Simulation summary

GFN1-xTB (tight binding) run on monoclinic ZrTi3O8 (Cm, no. 8), ε_biax = -1% in the (100) plane finished: volume per atom = 11.2 Å^3/atom